First-principles data

Calculations on SiTa (I-4m2) with LDA (VWN) yield a D(E) averaged from about 0.2 eV below to about 0.2 eV above E_F of 0.537 states/eV per atom and a mean Fermi velocity ⟨v_F⟩ of 6.137 10⁵ m/s.
Calculations on PdSn (Pnma) (+2% biaxial strain in the (100) plane) with LAK yield a D(E) averaged from about 0.2 eV below to about 0.2 eV above E_F of 0.256 states/eV per atom.
Calculations on NbTaAsP (Imm2) (-2.4% biaxial strain parallel to (010)) with r2SCAN yield a D(E) averaged from about 0.2 eV below to about 0.2 eV above E_F of 0.148 states/eV per atom, an energy difference ΔE with respect to the unstrained lattice of 17.99 meV/atom and a mean in-plane stress σ_∥ (positive = tensile) of -7.317 GPa.
With PBE, we obtain for NiCu2Co (Cm) a D(E) averaged from about 0.2 eV below to about 0.2 eV above E_F of 0.913 states/eV per atom, a mean Fermi velocity ⟨v_F⟩ of 2.643 10⁵ m/s, a spin polarisation in the vicinity of the Fermi level of -61.81 % and a maximum local spin moment of 1.596 Bohr magnetons.
Calculations on NaS (F-43m) with PBE+D3(BJ) yield a D(E) averaged from about 0.2 eV below to about 0.2 eV above E_F of 3.012 states/eV per atom and a mean Fermi velocity ⟨v_F⟩ of 1.171 10⁵ m/s.
Calculations on HfTaNb2N4 (P2/m) (at 10 GPa) with PBE yield a D(E) averaged from about 0.2 eV below to about 0.2 eV above E_F of 0.390 states/eV per atom.
With PBEsol, we obtain for Sn2Si3 (Imm2) (in the unit cell of Ge2Si3) (remark: doubtful) a D(E) averaged from about 0.2 eV below to about 0.2 eV above E_F of 0.075 states/eV per atom.
With LDA, we obtain for simple cubic tin a D(E) averaged from about 0.2 eV below to about 0.2 eV above E_F of 0.551 states/eV per atom.
Calculations on Bi2Cu2AgNi3 (Pmm2) with PBE yield a D(E) averaged from about 0.2 eV below to about 0.2 eV above E_F of 0.626 states/eV per atom.
With PBEsol, we obtain for Nb3AlN4 (P-6m2) a D(E) averaged from about 0.2 eV below to about 0.2 eV above E_F of 0.049 states/eV per atom.
With WC, we obtain for NbTaC2 (P-6m2) a D(E) averaged from about 0.2 eV below to about 0.2 eV above E_F of 0.447 states/eV per atom and a mean Fermi velocity ⟨v_F⟩ of 5.935 10⁵ m/s.
With rVV10, we obtain for SnSeTe (P-3m1) a D(E) averaged from about 0.2 eV below to about 0.2 eV above E_F of 0.549 states/eV per atom.
With LDA, we obtain for GeSi7 (R3) (-4.5% biaxial strain in the (0001) plane, other dimensions held) a D(E) averaged from about 0.2 eV below to about 0.2 eV above E_F of 0.168 states/eV per atom.
With PBE, we obtain for Cu2TaYSi4 (P4mm) a D(E) averaged from about 0.2 eV below to about 0.2 eV above E_F of 0.280 states/eV per atom.
Calculations on WC-type tantalum nitride (-3% biaxial strain parallel to (0001)) with PBEsol yield a D(E) averaged from about 0.2 eV below to about 0.2 eV above E_F of 0.031 states/eV per atom, an energy difference ΔE with respect to the unstrained lattice of 53.56 meV/atom and a mean in-plane stress σ_∥ (positive = tensile) of -28.05 GPa.
With PBE, we obtain for lanthanum titanium trioxide (P3m1) (in the unit cell of LaLuO3) a D(E) averaged from about 0.2 eV below to about 0.2 eV above E_F of 0.717 states/eV per atom and a spin polarisation in the vicinity of the Fermi level of 94.59 %.
With PBE, we obtain for Cu3AgCo4 (I4/mmm) (uniaxial [001] strain of +2.4%, laterally clamped) a D(E) averaged from about 0.2 eV below to about 0.2 eV above E_F of 0.985 states/eV per atom, a spin polarisation in the vicinity of the Fermi level of -70.53 %, a maximum local spin moment of 1.829 Bohr magnetons and an energy difference ΔE with respect to the unstrained lattice of 2.713 meV/atom.
Calculations on Pb2TiBeSr (P4/nmm) with r2SCAN+rVV10 yield a D(E) averaged from about 0.2 eV below to about 0.2 eV above E_F of 0.311 states/eV per atom, a spin polarisation in the vicinity of the Fermi level of 23.78 % and a maximum local spin moment of 1.381 Bohr magnetons.
Calculations on Al2CuNi (Imm2) (uniaxially strained by +1% along [001]) with PW91 yield a D(E) averaged from about 0.2 eV below to about 0.2 eV above E_F of 0.373 states/eV per atom and a mean Fermi velocity ⟨v_F⟩ of 6.826 10⁵ m/s.
With TPSS, we obtain for PbGeSe3 (R3m) (in the unit cell of PbSiSe3) a D(E) averaged from about 0.2 eV below to about 0.2 eV above E_F of 0.310 states/eV per atom.
Calculations on Ni3Co4W (P-4m2) with PBE yield a D(E) averaged from about 0.2 eV below to about 0.2 eV above E_F of 0.892 states/eV per atom, a spin polarisation in the vicinity of the Fermi level of -70.55 % and a maximum local spin moment of 1.817 Bohr magnetons.
With LDA, we obtain for Sr4Ba (R-3m) a D(E) averaged from about 0.2 eV below to about 0.2 eV above E_F of 1.390 states/eV per atom.
With LAK, we obtain for WHfO4 (P-4m2) (in the unit cell of HfZrO4) a D(E) averaged from about 0.2 eV below to about 0.2 eV above E_F of 0.664 states/eV per atom.
Calculations on TiSi2-type titanium digermanide (uniaxial [010] strain of +1.5%, laterally clamped) with PBE yield a D(E) averaged from about 0.2 eV below to about 0.2 eV above E_F of 0.359 states/eV per atom.